Calculated properties

individual Cu adatom at the Ru(0001) B-step with triangular microfacets; transition-state theory on r2SCAN+rVV10 with PBEsol's prefactor (remark: this method missed its lab check on barriers; the program warned about an electronic state; the slab's magnetism may be an artefact; the prefactor is assumed, and may be tenfold off); per-path rate constant for interlayer exchange down the step at 25 °C: 5.6e-06 s⁻¹; per-path rate constant for interlayer exchange down the step at 100 °C: 0.019 s⁻¹; per-path rate constant for interlayer exchange down the step at 250 °C: 200 s⁻¹
individual Bi adatom at the Ag(111) B-step with triangular microfacets; transition-state theory on r2SCAN+rVV10 (remark: this method missed its lab check on barriers; the prefactor is assumed, and may be tenfold off; only a scale, as the barrier is under 3 kT); per-path rate constant for interlayer exchange down the step at 25 °C: 9.2e+11 s⁻¹; per-path rate constant for interlayer exchange down the step at 100 °C: 9.7e+11 s⁻¹; per-path rate constant for interlayer exchange down the step at 250 °C: 1e+12 s⁻¹; per-path rate constant for interlayer exchange down the step at 400 °C: 1.1e+12 s⁻¹
a single Ir adatom at an A step (with a square microfacet) of Pt(111); transition-state theory on RPBE with PBEsol's prefactor (remark: the same calculation in r2SCAN+rVV10 missed its lab check on barriers; functionals disagree on its spin; the prefactor is assumed, and may be tenfold off; only a scale, as the barrier is under 3 kT); per-path rate constant for interlayer exchange down the step at 250 °C: 2.9e+11 s⁻¹; per-path rate constant for interlayer exchange down the step at 400 °C: 5e+11 s⁻¹
a single Pd adatom at an A step (with a square microfacet) of Cu(111); transition-state theory on PBEsol with r2SCAN+rVV10's prefactor (remark: the same calculation in r2SCAN+rVV10 missed its lab check on barriers; the prefactor is assumed, and may be tenfold off); per-path rate constant for interlayer exchange down the step at 25 °C: 3.1e+07 s⁻¹; per-path rate constant for interlayer exchange down the step at 100 °C: 2.9e+08 s⁻¹; per-path rate constant for interlayer exchange down the step at 250 °C: 3.5e+09 s⁻¹; per-path rate constant for interlayer exchange down the step at 400 °C: 1.4e+10 s⁻¹